Computed values

the gas-phase dissociative electron attachment e⁻ + MoCl3Br → MoCl2Br + Cl⁻
functional: CCSD(T)//ωB97X-D3(BJ)
remark: not checked against measurements; some of this molecule's thresholds have a large triples correction
thermochemical onset at 0 K: -0.16 eV

electron-impact ion-pair formation from gas-phase C₂F₃Cl yielding CFCl⁺ and CF₂⁻, parent molecule: chlorotrifluoroethylene
functional: r2SCAN-D4//ωB97X-D3(BJ)
remark: not checked against measurements
thermochemical onset at 0 K: 13.13 eV

gas-phase dissociative electron attachment e⁻ + MoCpH(CO)2 → MoH(CO)2 + Cp⁻
functional: B2GP-PLYP-D3(BJ)//ωB97X-D3(BJ)
remark: not checked against measurements; a ground state's spin is unsure
thermochemical onset at 0 K: 2.72 eV

electron-impact dissociative attachment of SiFBrI₂ gas forming SiFBrI and I⁻
functional: r2SCAN-D4//ωB97X-D3(BJ)
remark: not checked against measurements
thermochemical onset at 0 K: -0.07 eV

the gas-phase dissociative ionization e⁻ + AlCl2(AsH3) → AlCl(AsH3) + Cl⁺ + 2 e⁻
functional: B2GP-PLYP-D3(BJ)//ωB97X-D3(BJ)
remark: not checked against measurements
thermochemical onset at 0 K: 16.20 eV

gas-phase dissociative ionization e⁻ + ReO(NMe2) → Re(NMe2)⁺ + O + 2 e⁻
functional: ωB97M-V//ωB97X-D3(BJ)
remark: not checked against measurements; a ground state's spin is unsure
thermochemical onset at 0 K: 13.70 eV

the gas-phase dissociative ionization e⁻ + SnBr3 → SnBr2⁺ + Br + 2 e⁻
functional: ωB97M-V//ωB97X-D3(BJ)
remark: not checked against measurements
thermochemical onset at 0 K: 10.86 eV

electron-impact dissociative attachment of HfH₃(SH) gas forming HfH₂(SH) and H⁻
functional: r2SCAN-D4//ωB97X-D3(BJ)
remark: not checked against measurements
thermochemical onset at 0 K: 2.56 eV

gas-phase dissociative electron attachment e⁻ + Ir(acac)3 → Ir(acac)2 + acac⁻, acac: acetylacetonato
functional: r2SCAN-D4//ωB97X-D3(BJ)
remark: not checked against measurements
thermochemical onset at 0 K: 0.67 eV

the gas-phase dissociative ionization e⁻ + MeSH → SMe⁺ + H + 2 e⁻, parent molecule: methanethiol
functional: PBE0-D3(BJ)//ωB97X-D3(BJ)
remark: not checked against measurements
thermochemical onset at 0 K: 12.65 eV

gas-phase ion-pair formation e⁻ + SbEt3 → SbEt2⁻ + C2H5⁺ + e⁻
functional: B2GP-PLYP-D3(BJ)//ωB97X-D3(BJ)
remark: not checked against measurements
thermochemical onset at 0 K: 9.47 eV

the gas-phase ion-pair formation e⁻ + GeMeCl2 → GeMeCl⁺ + Cl⁻ + e⁻
functional: r2SCAN-D4//ωB97X-D3(BJ)
remark: not checked against measurements
thermochemical onset at 0 K: 7.89 eV

the gas-phase ion-pair formation e⁻ + SnMe(NMe2) → Sn(NMe2)⁺ + CH3⁻ + e⁻
functional: CCSD(T)//ωB97X-D3(BJ)
remark: not checked against measurements
thermochemical onset at 0 K: 8.71 eV

gas-phase ion-pair formation e⁻ + SnMe3(OSiH3) → SnMe3⁺ + SiH3O⁻ + e⁻
functional: ωB97M-V//ωB97X-D3(BJ)
remark: not checked against measurements
thermochemical onset at 0 K: 7.50 eV

the gas-phase dissociative ionization e⁻ + SnH2(OMe2) → SnH2⁺ (as loosely held pieces) + Me2O + 2 e⁻
functional: ωB97M-V//ωB97X-D3(BJ)
remark: not checked against measurements
thermochemical onset at 0 K: 8.36 eV

gas-phase dissociative ionization e⁻ + SiHEt3 → SiHEt2 + C2H5⁺ + 2 e⁻
functional: r2SCAN-D4//ωB97X-D3(BJ)
remark: not checked against measurements
thermochemical onset at 0 K: 11.64 eV

electron-impact dissociative attachment of TiF₄(OH₂) gas forming TiF₃(OH₂) and F⁻
functional: B2GP-PLYP-D3(BJ)//ωB97X-D3(BJ)
remark: not checked against measurements
thermochemical onset at 0 K: 2.09 eV

gas-phase dissociative ionization e⁻ + Hf(MeCp)(NMe2)3 → Hf(NMe2)3⁺ + MeCp + 2 e⁻
functional: ωB97M-V//ωB97X-D3(BJ)
remark: not checked against measurements
thermochemical onset at 0 K: 9.65 eV

gas-phase dissociative ionization e⁻ + PHEt → PH⁺ + C2H5 + 2 e⁻
functional: PBE0-D3(BJ)//ωB97X-D3(BJ)
remark: not checked against measurements
thermochemical onset at 0 K: 12.98 eV

the gas-phase ion-pair formation e⁻ + SiHFBr → SiFBr⁺ + H⁻ + e⁻
functional: B2GP-PLYP-D3(BJ)//ωB97X-D3(BJ)
remark: not checked against measurements
thermochemical onset at 0 K: 11.13 eV

gas-phase ion-pair formation e⁻ + TeH(OSiMe3) → Te(OSiMe3)⁺ + H⁻ + e⁻
functional: r2SCAN-D4//ωB97X-D3(BJ)
remark: not checked against measurements
thermochemical onset at 0 K: 9.62 eV

the gas-phase dissociative ionization e⁻ + NCO → CO⁺ + N + 2 e⁻, parent molecule: the neutral radical of the isocyanato ligand
functional: B2GP-PLYP-D3(BJ)//ωB97X-D3(BJ)
remark: not checked against measurements
thermochemical onset at 0 K: 16.44 eV

the gas-phase ion-pair formation e⁻ + SbCl3(OH2) → SbCl2(OH2)⁺ + Cl⁻ + e⁻
functional: ωB97M-V//ωB97X-D3(BJ)
remark: not checked against measurements
thermochemical onset at 0 K: 6.97 eV

the gas-phase dissociative electron attachment e⁻ + C6F12O → i-C3F7⁻ + CF3CF2CO, parent molecule: perfluoro(2-methyl-3-pentanone)
functional: B2GP-PLYP-D3(BJ)//ωB97X-D3(BJ)
remark: not checked against measurements
thermochemical onset at 0 K: 0.63 eV

the gas-phase dissociative ionization e⁻ + Nb(NMe2)5 → Nb(NMe2)4 + NMe2⁺ + 2 e⁻
functional: r2SCAN-D4//ωB97X-D3(BJ)
remark: not checked against measurements; a ground state's spin is unsure; the ion is taken intact, though it has a lower isomer
thermochemical onset at 0 K: 10.74 eV

gas-phase dissociative ionization e⁻ + SbH2(iPr) → SbH(iPr)⁺ (rearranged) + H + 2 e⁻
functional: PBE0-D3(BJ)//ωB97X-D3(BJ)
remark: not checked against measurements
thermochemical onset at 0 K: 10.29 eV

gas-phase dissociative ionization e⁻ + Ta(NtBu)Cl → Ta(NtBu)⁺ + Cl + 2 e⁻
functional: r2SCAN-D4//ωB97X-D3(BJ)
remark: not checked against measurements; a ground state's spin is unsure
thermochemical onset at 0 K: 11.46 eV

dissociative ionization of gaseous GeFI₂ into GeI₂ + F⁺ + 2 e⁻ by electron impact
functional: r2SCAN-D4//ωB97X-D3(BJ)
remark: not checked against measurements
thermochemical onset at 0 K: 21.12 eV

gas-phase DEA reaction SbFBr₂ + e⁻ → SbFBr⁻ + Br
functional: r2SCAN-D4//ωB97X-D3(BJ)
remark: not checked against measurements; a ground state's spin is unsure
thermochemical onset at 0 K: 1.39 eV

gas-phase ion-pair formation e⁻ + PdCp → Pd⁺ + Cp⁻ + e⁻
functional: CCSD(T)//ωB97X-D3(BJ)
remark: not checked against measurements; a structure keeps a stray imaginary mode
thermochemical onset at 0 K: 8.40 eV

the gas-phase ion-pair formation e⁻ + AlMe(SiMe3) → Al(SiMe3)⁺ + CH3⁻ + e⁻
functional: PBE0-D3(BJ)//ωB97X-D3(BJ)
remark: not checked against measurements
thermochemical onset at 0 K: 8.78 eV

the gas-phase dissociative electron attachment e⁻ + VO2Br → VOBr⁻ + O
functional: CCSD(T)//ωB97X-D3(BJ)
remark: not checked against measurements; a large triples correction
thermochemical onset at 0 K: 3.99 eV